the second transition state in the aqueous cleavage of the Zn-O bond of Zn(OH)(H2O)2-OZn(OH)(H2O)2 (a cluster model of an oxide of In, Ga, Zn or Sn, such as IGZO or ITO) by two HF, 3 further explicit waters, etchant at 1 mol/L, its parts already together, a path on which the metal first binds the new group; at this point: H transfer; B3LYP-D4/C-PCM; Zn–O distance to the leaving group: 1.999 Å; imaginary frequency (absolute value): 507 1/cm
product complex of the gas-phase ligand exchange Rh(acac)(cod) + Zn(C2H5)2 → Rh(C2H5)(cod) + Zn(C2H5)(acac), singlet; acac: acetylacetonate, cod: 1,5-cyclooctadiene; ωB97X-D3(BJ); separation of the zinc and oxygen atoms between which the reaction forms a bond: 1.95 Å; Zn–O Mayer BO (bond made in the reaction): 0.96
gaseous Zn(OMe)⁻, singlet, anion of: methoxozinc; ωB97X-D3(BJ); Zn–O separation: 1.993 Å
gaseous Zn(acac)⁻, singlet, anion of: (acetylacetonato)zinc; ωB97X-D3(BJ); distance between the central Zn atom and a coordinating O atom: 2.405 Å; O–Zn–O angle: 75 degrees
the intermediate in the aqueous cleavage of the Zn-O bond of Zn(OH)(H2O)2-OSn(OH)3 (a cluster model of an oxide of In, Ga, Zn or Sn, such as IGZO or ITO) by H2O2 (keeping its O-O bond), 3 further explicit waters, etchant at 1 mol/L, a path on which the metal first binds the new group; at this point: with the bond whole and a new group other than water on the metal; B3LYP-D4/C-PCM; Zn–O distance to the leaving group: 1.996 Å
the first intermediate in the aqueous cleavage of the Zn-O bond of Zn(OH)(H2O)2-OGa(OH)2(H2O) (a cluster model of an oxide of In, Ga, Zn or Sn, such as IGZO or ITO) by oxalic acid, 3 further explicit waters, etchant at 1 mol/L, a path on which the metal first binds the new group; at this point: with the bond whole and a new group other than water on the metal; B3LYP-D4/C-PCM; Zn–O distance to the leaving group: 2.083 Å
gaseous Zn(dmae)2, dmae: 2-dimethylaminoethoxo; PBE0-D3(BJ); coordination bond length Zn-O, central atom to ligand: 1.863 Å; coordination bond length Zn-N, central atom to ligand: 2.182 Å; IAO net atomic charge on the central zinc atom: 1.45 e; atoms-in-molecules (AIM) charge of the central Zn atom: 1.24 e
intermediate in the aqueous cleavage of the Zn-O bond of Zn(OH)(H2O)2-OGa(OH)2(H2O) (a cluster model of an oxide of In, Ga, Zn or Sn, such as IGZO or ITO) by HF with H3O⁺, 3 further explicit waters, etchant at 1 mol/L, its parts already together, a path on which the metal first binds the new group; at this point: with the bond whole and a new group other than water on the metal; B3LYP-D4/C-PCM; Zn–O distance to the leaving group: 2.019 Å; length of the new Zn-F bond: 2.020 Å; angle between the newly formed bond and the leaving-group bond: 96 degrees
the first transition state in the aqueous cleavage of the Zn-O bond of Zn(OH)(H2O)2-OGa(OH)2(H2O) (a cluster model of an oxide of In, Ga, Zn or Sn, such as IGZO or ITO) by H3PO4, 3 further explicit waters, etchant at 1 mol/L, a path on which the metal first binds the new group; at this point: Zn-O forms; B3LYP-D4/C-PCM; Zn–O distance to the leaving group: 1.970 Å; imaginary frequency (absolute value): 77 1/cm; incipient Zn–O bond length: 2.864 Å; ∠(forming bond, bond to LG): 91 degrees
gaseous Zn(OtBu)⁺, singlet, cation of: (tert-butoxo)zinc; ωB97X-D3(BJ) (remark: the ion is at best metastable); Zn–O separation: 1.779 Å
gaseous Zn(OEt)⁻, singlet, anion of: ethoxozinc; ωB97X-D3(BJ); Zn–O separation: 2.003 Å
the second transition state in the aqueous cleavage of the Zn-O bond of Zn(OH)(H2O)2-OIn(OH)2(H2O) (a cluster model of an oxide of In, Ga, Zn or Sn, such as IGZO or ITO) by F⁻, 3 further explicit waters, etchant at 1 mol/L, a path on which the metal first binds the new group; at this point: Zn-O breaks; B3LYP-D4/C-PCM; Zn–O distance to the leaving group: 2.862 Å; imaginary frequency (absolute value): 89 1/cm